| Compound | Space group | System | Method | Remark | Phononic thermal conductivity kph at 200 K [W/(m K)] | Phononic thermal conductivity kph at 400 K [W/(m K)] | Phononic thermal conductivity kph at 600 K [W/(m K)] |
|---|---|---|---|---|---|---|---|
| 3C-silicon carbide | F-43m, no. 216 | point defect Mg_C, 1×10²⁰ cm⁻³ defects in the +4 charge state, Mg displaced on relaxation into an interstitial–vacancy-like pair, without phonon–carrier scattering | r2SCAN + T-matrix and Boltzmann transport | this method missed its lab check on dopants that give free carriers; the defect's scattering is probably a little low; may not be converged in the phonon mesh | 253 | 148 | 109 |
| ZnInGaO4 | R3m | vacancy on O's site, ordered model, (1 Ga + 3 In)-coordinated O site, neutral, 1e20 defects/cm³, averaged over directions | PBEsol (partly with r2SCAN force constants) + T-matrix and Boltzmann transport | the same calculation in r2SCAN missed its lab check; the real, disordered material conducts heat much less well; a lower structure may have been missed; this charge state may not be the stable one | 24.6 | 12.0 | 8.07 |
| wurtzite aluminum nitride | P6_3mc, no. 186 | point defect Ni_Al, neutral charge state, spin moment 3 μB, defect density 1×10²⁰ cm⁻³, orientationally averaged | r2SCAN + T-matrix and Boltzmann transport | this method missed its lab check; leaves out scattering by the defect's spin or reorientation | 295 | 138 | 93.4 |
| diamond (carbon) | - | point defect Ni_C, defect charge +1, spin moment 1 μB, 1×10²⁰ defects per cm³, phonon-electron scattering not included | HSE06 (partly with r2SCAN force constants) + T-matrix and Boltzmann transport | the same calculation in r2SCAN missed its lab check on dopants that give free carriers; leaves out scattering by the defect's spin or reorientation; rough, as its spin state depends on the k-points; rough, as a distortion around the defect is nearly unstable | 246 | 363 | 369 |
| magnesium oxide | Fm-3m, no. 225 | point defect Ce_Mg, charge +2, defect conc. 1E20 cm-3, w/o free-carrier scattering | HSE06 (partly with r2SCAN force constants) + T-matrix and Boltzmann transport | the same calculation in r2SCAN missed its lab check on dopants that give free carriers; the defect's scattering is probably a little low | 48.3 | 27.8 | 19.1 |